Simulation summary

formula; space group; system; theory; remark; result
MgCdSeS; P3m1; holes; r²SCAN+SOC; -; "Seebeck coefficient at room temperature and a carrier concentration of 1e+18 cm⁻³ 482 μV K⁻¹; Seebeck coefficient at room temperature and a carrier concentration of 1e+19 cm⁻³ 289 μV K⁻¹; Seebeck coefficient at room temperature and a carrier concentration of 1e+20 cm⁻³ 124 μV K⁻¹; Seebeck coefficient at room temperature and a carrier concentration of 1e+21 cm⁻³ 50 μV K⁻¹"
Hf2ZrNi4Bi2Sb2; I-42m; electrons; r²SCAN+SOC; The undoped crystal's own electrons and holes change the coefficient by 10 μV/K or more up to 10¹⁸ per cm³ at 600 K and up to 10¹⁹ at 900 K, and the second set's often at heavier doping and lower temperature too. Those values hang on the gap, and on giving electrons and holes the same relaxation time. HSE06 gives these bands a gap of 0.61 eV; "Seebeck coefficient at room temperature and a carrier concentration of 1e+18 cm⁻³ -542 μV K⁻¹; Seebeck coefficient at room temperature and a carrier concentration of 1e+19 cm⁻³ -348 μV K⁻¹; Seebeck coefficient at room temperature and a carrier concentration of 1e+20 cm⁻³ -177 μV K⁻¹; Seebeck coefficient at room temperature and a carrier concentration of 1e+21 cm⁻³ -61 μV K⁻¹"
ZnSr2TeO6; C2/m, no. 12; holes; HSE06+SOC; -; "Seebeck coefficient at room temperature and a carrier concentration of 1e+18 cm⁻³ 711 μV K⁻¹; Seebeck coefficient at room temperature and a carrier concentration of 1e+19 cm⁻³ 513 μV K⁻¹; Seebeck coefficient at room temperature and a carrier concentration of 1e+20 cm⁻³ 317 μV K⁻¹; Seebeck coefficient at room temperature and a carrier concentration of 1e+21 cm⁻³ 137 μV K⁻¹"
AlNaP2S6; Fdd2, no. 43; holes; HSE06+SOC; -; "Seebeck coefficient at room temperature and a carrier concentration of 1e+18 cm⁻³ 753 μV K⁻¹; Seebeck coefficient at room temperature and a carrier concentration of 1e+19 cm⁻³ 555 μV K⁻¹; Seebeck coefficient at room temperature and a carrier concentration of 1e+20 cm⁻³ 356 μV K⁻¹; Seebeck coefficient at room temperature and a carrier concentration of 1e+21 cm⁻³ 154 μV K⁻¹"
pyrochlore La2Ti2O7; Fd-3m; holes; HSE06+SOC; -; "Seebeck coefficient at room temperature and a carrier concentration of 1e+18 cm⁻³ 607 μV K⁻¹; Seebeck coefficient at room temperature and a carrier concentration of 1e+19 cm⁻³ 412 μV K⁻¹; Seebeck coefficient at room temperature and a carrier concentration of 1e+20 cm⁻³ 242 μV K⁻¹; Seebeck coefficient at room temperature and a carrier concentration of 1e+21 cm⁻³ 128 μV K⁻¹"
DyAsS; Pnma; electrons; r²SCAN+SOC; The undoped crystal's own electrons and holes change the coefficient by 10 μV/K or more up to 10¹⁹ per cm³ at 300 K, up to 10²⁰ at 600 K and up to 10²⁰ at 900 K, and the second set's often at heavier doping and lower temperature too. Those values hang on the gap, and on giving electrons and holes the same relaxation time. r2SCAN usually makes a gap too narrow. In the DFT code and without spin-orbit coupling, HSE06 gives these bands a gap of 0.03 eV; "Seebeck coefficient at room temperature and a carrier concentration of 1e+18 cm⁻³ -127 μV K⁻¹; Seebeck coefficient at room temperature and a carrier concentration of 1e+19 cm⁻³ -239 μV K⁻¹; Seebeck coefficient at room temperature and a carrier concentration of 1e+20 cm⁻³ -110 μV K⁻¹; Seebeck coefficient at room temperature and a carrier concentration of 1e+21 cm⁻³ -20 μV K⁻¹"
Mg3Ti2O7; Cmc21; holes; HSE06+SOC; -; "Seebeck coefficient at room temperature and a carrier concentration of 1e+18 cm⁻³ 625 μV K⁻¹; Seebeck coefficient at room temperature and a carrier concentration of 1e+19 cm⁻³ 428 μV K⁻¹; Seebeck coefficient at room temperature and a carrier concentration of 1e+20 cm⁻³ 235 μV K⁻¹; Seebeck coefficient at room temperature and a carrier concentration of 1e+21 cm⁻³ 77 μV K⁻¹"
Pd2P2O7; C2/c, no. 15; holes; r²SCAN+SOC; "The undoped crystal's own electrons and holes change the coefficient by 10 μV/K or more up to 10¹⁹ per cm³ at 900 K, and the second set's often at heavier doping and lower temperature too. Those values, of which some even have their sign reversed, hang on the gap, and on giving electrons and holes the same relaxation time. r2SCAN usually makes a gap too narrow. HSE06 gives these bands a gap of 2.85 eV; The holes are so heavy that they may hop rather than move in bands, which the calculation assumes"; "Seebeck coefficient at room temperature and a carrier concentration of 1e+18 cm⁻³ 794 μV K⁻¹; Seebeck coefficient at room temperature and a carrier concentration of 1e+19 cm⁻³ 595 μV K⁻¹; Seebeck coefficient at room temperature and a carrier concentration of 1e+20 cm⁻³ 397 μV K⁻¹; Seebeck coefficient at room temperature and a carrier concentration of 1e+21 cm⁻³ 197 μV K⁻¹"
HfRuIrAl intermetallic; F-43m, no. 216; holes; r²SCAN+SOC; The undoped crystal's own electrons and holes change the coefficient by 10 μV/K or more up to 10¹⁹ per cm³ at 300 K, up to 10¹⁹ at 600 K and up to 10²⁰ at 900 K, and the second set's often at heavier doping and lower temperature too. Those values, of which some even have their sign reversed, hang on the gap, and on giving electrons and holes the same relaxation time. HSE06 gives these bands a gap of 0.49 eV; "Seebeck coefficient at room temperature and a carrier concentration of 1e+18 cm⁻³ 18 μV K⁻¹; Seebeck coefficient at room temperature and a carrier concentration of 1e+19 cm⁻³ 106 μV K⁻¹; Seebeck coefficient at room temperature and a carrier concentration of 1e+20 cm⁻³ 54 μV K⁻¹"
Zn2Sn2AsP3; C2; holes; HSE06+SOC; -; "Seebeck coefficient at room temperature and a carrier concentration of 1e+18 cm⁻³ 443 μV K⁻¹; Seebeck coefficient at room temperature and a carrier concentration of 1e+19 cm⁻³ 260 μV K⁻¹; Seebeck coefficient at room temperature and a carrier concentration of 1e+20 cm⁻³ 122 μV K⁻¹; Seebeck coefficient at room temperature and a carrier concentration of 1e+21 cm⁻³ 37 μV K⁻¹"
ZnCdGe2As4; I-4, no. 82; holes; HSE06+SOC; -; "Seebeck coefficient at room temperature and a carrier concentration of 1e+18 cm⁻³ 413 μV K⁻¹; Seebeck coefficient at room temperature and a carrier concentration of 1e+19 cm⁻³ 233 μV K⁻¹; Seebeck coefficient at room temperature and a carrier concentration of 1e+20 cm⁻³ 99 μV K⁻¹; Seebeck coefficient at room temperature and a carrier concentration of 1e+21 cm⁻³ 41 μV K⁻¹"
SnHgAg2Te2S2; C2, no. 5; electrons; r²SCAN+SOC; The undoped crystal's own electrons and holes change the coefficient by 10 μV/K or more up to 10¹⁸ per cm³ at 600 K and up to 10¹⁹ at 900 K, and the second set's often at heavier doping and lower temperature too. Those values hang on the gap, and on giving electrons and holes the same relaxation time. r2SCAN usually makes a gap too narrow. HSE06 gives these bands a gap of 0.58 eV; "Seebeck coefficient at room temperature and a carrier concentration of 1e+18 cm⁻³ -174 μV K⁻¹; Seebeck coefficient at room temperature and a carrier concentration of 1e+19 cm⁻³ -61 μV K⁻¹; Seebeck coefficient at room temperature and a carrier concentration of 1e+20 cm⁻³ -46 μV K⁻¹"
Hg3O2Cl2; P21/c, no. 14; electrons; HSE06+SOC; -; "Seebeck coefficient at room temperature and a carrier concentration of 1e+18 cm⁻³ -320 μV K⁻¹; Seebeck coefficient at room temperature and a carrier concentration of 1e+19 cm⁻³ -140 μV K⁻¹; Seebeck coefficient at room temperature and a carrier concentration of 1e+20 cm⁻³ -37 μV K⁻¹"
GaGeS; R-3m, no. 166; holes; r²SCAN+SOC; The undoped crystal's own electrons and holes change the coefficient by 10 μV/K or more up to 10¹⁸ per cm³ at 600 K and up to 10¹⁹ at 900 K, and the second set's often at heavier doping and lower temperature too. Those values, of which some even have their sign reversed, hang on the gap, and on giving electrons and holes the same relaxation time. r2SCAN usually makes a gap too narrow. HSE06 gives these bands a gap of 0.67 eV; "Seebeck coefficient at room temperature and a carrier concentration of 1e+18 cm⁻³ 400 μV K⁻¹; Seebeck coefficient at room temperature and a carrier concentration of 1e+19 cm⁻³ 204 μV K⁻¹; Seebeck coefficient at room temperature and a carrier concentration of 1e+20 cm⁻³ 59 μV K⁻¹"
Ca3Ge2P4; P21/c, no. 14; holes; HSE06+SOC; -; "Seebeck coefficient at room temperature and a carrier concentration of 1e+18 cm⁻³ 436 μV K⁻¹; Seebeck coefficient at room temperature and a carrier concentration of 1e+19 cm⁻³ 243 μV K⁻¹; Seebeck coefficient at room temperature and a carrier concentration of 1e+20 cm⁻³ 84 μV K⁻¹; Seebeck coefficient at room temperature and a carrier concentration of 1e+21 cm⁻³ 40 μV K⁻¹"
Sr2GaTaO6; I4/m; holes; HSE06+SOC; -; "Seebeck coefficient at room temperature and a carrier concentration of 1e+18 cm⁻³ 717 μV K⁻¹; Seebeck coefficient at room temperature and a carrier concentration of 1e+19 cm⁻³ 519 μV K⁻¹; Seebeck coefficient at room temperature and a carrier concentration of 1e+20 cm⁻³ 322 μV K⁻¹; Seebeck coefficient at room temperature and a carrier concentration of 1e+21 cm⁻³ 137 μV K⁻¹"
Ba4Ti3O10 (barium titanium oxide); I4/mmm, no. 139; holes; r²SCAN+SOC; -; "Seebeck coefficient at room temperature and a carrier concentration of 1e+18 cm⁻³ 660 μV K⁻¹; Seebeck coefficient at room temperature and a carrier concentration of 1e+19 cm⁻³ 464 μV K⁻¹; Seebeck coefficient at room temperature and a carrier concentration of 1e+20 cm⁻³ 282 μV K⁻¹; Seebeck coefficient at room temperature and a carrier concentration of 1e+21 cm⁻³ 154 μV K⁻¹"
Ca5P8 (calcium phosphide); C2/m, no. 12; electrons; HSE06+SOC; -; "Seebeck coefficient at room temperature and a carrier concentration of 1e+18 cm⁻³ -533 μV K⁻¹; Seebeck coefficient at room temperature and a carrier concentration of 1e+19 cm⁻³ -338 μV K⁻¹; Seebeck coefficient at room temperature and a carrier concentration of 1e+20 cm⁻³ -164 μV K⁻¹; Seebeck coefficient at room temperature and a carrier concentration of 1e+21 cm⁻³ -36 μV K⁻¹"
trigonal Y2O2S; -; electrons; HSE06+SOC; -; "Seebeck coefficient at room temperature and a carrier concentration of 1e+18 cm⁻³ -500 μV K⁻¹; Seebeck coefficient at room temperature and a carrier concentration of 1e+19 cm⁻³ -304 μV K⁻¹; Seebeck coefficient at room temperature and a carrier concentration of 1e+20 cm⁻³ -129 μV K⁻¹; Seebeck coefficient at room temperature and a carrier concentration of 1e+21 cm⁻³ -41 μV K⁻¹"
CaZn7O8; P3m1; electrons; HSE06+SOC; -; "Seebeck coefficient at room temperature and a carrier concentration of 1e+18 cm⁻³ -327 μV K⁻¹; Seebeck coefficient at room temperature and a carrier concentration of 1e+19 cm⁻³ -146 μV K⁻¹; Seebeck coefficient at room temperature and a carrier concentration of 1e+20 cm⁻³ -40 μV K⁻¹"
Mo2Se3S; P3m1; electrons; r²SCAN+SOC; The undoped crystal's own electrons and holes change the coefficient by 10 μV/K or more up to 10¹⁹ per cm³ at 900 K, and the second set's often at heavier doping and lower temperature too. Those values hang on the gap, and on giving electrons and holes the same relaxation time. r2SCAN usually makes a gap too narrow. HSE06 gives these bands a gap of 1.19 eV; "Seebeck coefficient at room temperature and a carrier concentration of 1e+18 cm⁻³ -558 μV K⁻¹; Seebeck coefficient at room temperature and a carrier concentration of 1e+19 cm⁻³ -361 μV K⁻¹; Seebeck coefficient at room temperature and a carrier concentration of 1e+20 cm⁻³ -176 μV K⁻¹; Seebeck coefficient at room temperature and a carrier concentration of 1e+21 cm⁻³ -71 μV K⁻¹"
Ag3WO3F3; R3; holes; HSE06+SOC; -; "Seebeck coefficient at room temperature and a carrier concentration of 1e+18 cm⁻³ 708 μV K⁻¹; Seebeck coefficient at room temperature and a carrier concentration of 1e+19 cm⁻³ 510 μV K⁻¹; Seebeck coefficient at room temperature and a carrier concentration of 1e+20 cm⁻³ 312 μV K⁻¹; Seebeck coefficient at room temperature and a carrier concentration of 1e+21 cm⁻³ 131 μV K⁻¹"
MgSnP2O8; C2/m, no. 12; electrons; r²SCAN+SOC; -; "Seebeck coefficient at room temperature and a carrier concentration of 1e+18 cm⁻³ -423 μV K⁻¹; Seebeck coefficient at room temperature and a carrier concentration of 1e+19 cm⁻³ -231 μV K⁻¹; Seebeck coefficient at room temperature and a carrier concentration of 1e+20 cm⁻³ -79 μV K⁻¹; Seebeck coefficient at room temperature and a carrier concentration of 1e+21 cm⁻³ -19 μV K⁻¹"
C6H8AgIN2; P-1; holes; HSE06+SOC; -; "Seebeck coefficient at room temperature and a carrier concentration of 1e+18 cm⁻³ 621 μV K⁻¹; Seebeck coefficient at room temperature and a carrier concentration of 1e+19 cm⁻³ 422 μV K⁻¹; Seebeck coefficient at room temperature and a carrier concentration of 1e+20 cm⁻³ 222 μV K⁻¹; Seebeck coefficient at room temperature and a carrier concentration of 1e+21 cm⁻³ 15 μV K⁻¹"
HgC12N6H8Br2; P-1; electrons; HSE06+SOC; -; "Seebeck coefficient at room temperature and a carrier concentration of 1e+18 cm⁻³ -648 μV K⁻¹; Seebeck coefficient at room temperature and a carrier concentration of 1e+19 cm⁻³ -450 μV K⁻¹; Seebeck coefficient at room temperature and a carrier concentration of 1e+20 cm⁻³ -252 μV K⁻¹; Seebeck coefficient at room temperature and a carrier concentration of 1e+21 cm⁻³ -66 μV K⁻¹"
CuGaCl4 (copper gallium chloride); P-42c, no. 112; electrons; r²SCAN+SOC; -; "Seebeck coefficient at room temperature and a carrier concentration of 1e+18 cm⁻³ -407 μV K⁻¹; Seebeck coefficient at room temperature and a carrier concentration of 1e+19 cm⁻³ -216 μV K⁻¹; Seebeck coefficient at room temperature and a carrier concentration of 1e+20 cm⁻³ -71 μV K⁻¹"
TbH3 (terbium hydride); P-3c1, no. 165; holes; HSE06; -; "Seebeck coefficient at room temperature and a carrier concentration of 1e+18 cm⁻³ 350 μV K⁻¹; Seebeck coefficient at room temperature and a carrier concentration of 1e+19 cm⁻³ 166 μV K⁻¹; Seebeck coefficient at room temperature and a carrier concentration of 1e+20 cm⁻³ 46 μV K⁻¹"
BiRhS (bismuth rhodium sulfide); P213, no. 198; electrons; r²SCAN+SOC; The undoped crystal's own electrons and holes change the coefficient by 10 μV/K or more up to 10¹⁹ per cm³ at 600 K and up to 10²⁰ at 900 K, and the second set's often at heavier doping and lower temperature too. Those values, of which some even have their sign reversed, hang on the gap, and on giving electrons and holes the same relaxation time. r2SCAN usually makes a gap too narrow. HSE06 gives these bands a gap of 0.74 eV; "Seebeck coefficient at room temperature and a carrier concentration of 1e+18 cm⁻³ -658 μV K⁻¹; Seebeck coefficient at room temperature and a carrier concentration of 1e+19 cm⁻³ -461 μV K⁻¹; Seebeck coefficient at room temperature and a carrier concentration of 1e+20 cm⁻³ -270 μV K⁻¹; Seebeck coefficient at room temperature and a carrier concentration of 1e+21 cm⁻³ -104 μV K⁻¹"
Sr2Sc2B4O11; P-1, no. 2; electrons; r²SCAN+SOC; The electrons are so heavy that they may hop rather than move in bands, which the calculation assumes; "Seebeck coefficient at room temperature and a carrier concentration of 1e+18 cm⁻³ -740 μV K⁻¹; Seebeck coefficient at room temperature and a carrier concentration of 1e+19 cm⁻³ -541 μV K⁻¹; Seebeck coefficient at room temperature and a carrier concentration of 1e+20 cm⁻³ -343 μV K⁻¹; Seebeck coefficient at room temperature and a carrier concentration of 1e+21 cm⁻³ -143 μV K⁻¹"
wurtzite-derived Zn2PN3; -; electrons; r²SCAN+SOC; -; "Seebeck coefficient at room temperature and a carrier concentration of 1e+18 cm⁻³ -352 μV K⁻¹; Seebeck coefficient at room temperature and a carrier concentration of 1e+19 cm⁻³ -167 μV K⁻¹; Seebeck coefficient at room temperature and a carrier concentration of 1e+20 cm⁻³ -48 μV K⁻¹"
MgHf2O5 (magnesium hafnium oxide); Cmcm, no. 63; holes; r²SCAN+SOC; -; "Seebeck coefficient at room temperature and a carrier concentration of 1e+18 cm⁻³ 626 μV K⁻¹; Seebeck coefficient at room temperature and a carrier concentration of 1e+19 cm⁻³ 428 μV K⁻¹; Seebeck coefficient at room temperature and a carrier concentration of 1e+20 cm⁻³ 235 μV K⁻¹; Seebeck coefficient at room temperature and a carrier concentration of 1e+21 cm⁻³ 80 μV K⁻¹"
CdSr2TeO6; P21/c, no. 14; electrons; r²SCAN+SOC; -; "Seebeck coefficient at room temperature and a carrier concentration of 1e+18 cm⁻³ -380 μV K⁻¹; Seebeck coefficient at room temperature and a carrier concentration of 1e+19 cm⁻³ -192 μV K⁻¹; Seebeck coefficient at room temperature and a carrier concentration of 1e+20 cm⁻³ -58 μV K⁻¹"